Simulation summary

## zircon (ZrSiO₄), oxygen–silicon divacancy (V_O–V_Si), charge -3, spin 1/2, about Cs symmetry, nucleus: Zr with 7 O at 2.00 to 2.36 Å, 3.71 Å from the atom with the most spin
HSE results
Voronoi spin population of the atom: 0.180 electrons
integrated s spin density inside the atomic PAW sphere: 0.015 electrons
local p-channel spin population (PAW-sphere projection): 0.003 electrons
integrated d spin density inside the atomic PAW sphere: 0.088 electrons
f-orbital spin population in the atom's PAW sphere: 0.001 electrons